DFT results

At the GGA-PBEsol level, trigonal Hg$_2$MgSTe$_2$ in P3m1, no. 156 shows a shear modulus (VRH average) of 12.98 GPa, an aggregate Young's modulus Y (VRH) of 35.41 GPa, an elastic stiffness constant C$_{11}$ of 64.52 GPa, an elastic stiffness constant C$_{12}$ of 34.70 GPa, an elastic stiffness constant C$_{13}$ of 30.49 GPa and an elastic stiffness constant C$_{33}$ of 70.01 GPa.